DFT results

sodium indate (R-3m) was studied in r2SCAN+rVV10, where its calculated Kane energy at the minimum direct band gap equals 0.00 eV.
AlAuLi2As2 (Ibam) (gap: HSE06, wavelength: 589, thickness: 500) was studied in r2SCAN+rVV10, where its calculated Kane energy at the minimum direct band gap equals 2.97 eV.